First-principles data

Ca on Ga's site next to Cd on Ga's site in wurtzite GaN (P63mc) (charge -1, spin 1/2, about Cs symmetry, nucleus: Ga with 4 N at 1.94 to 1.96 Å, 3.34 Å from the atom with the most spin) was studied in HSE06 hybrid DFT, where its ⁶⁹Ga quadrupole coupling constant equals 4.02 MHz, its η_EFG equals 0.43, its net spin within the atom's Voronoi cell equals -0.002 electrons and its spin-up minus spin-down p occupation in the atom's PAW sphere equals -0.001 electrons.

Within r2SCAN on HSE06 geometries, Au on Ga's site in beta-Ga2O3 (C2/m) (charge -1, spin 1/2, on the Ga site with 6 O at a mean 2.00 Å, about C1 symmetry, nucleus: Ga with 4 O at 1.80 to 1.86 Å, 3.37 Å from the atom with the most spin) is found to have a ⁶⁹Ga quadrupole coupling constant of 20.1 MHz and a net spin within the atom's Voronoi cell of 0.004 electrons.